DFT results

compound & symmetry & theory & average DOS within approximately ±0.2 eV of the Fermi level [states/eV per atom] \\
\hline
tungsten ruthenium silicide (WRu3Si2) & P4/mmm & HSE06 & 0.272 \\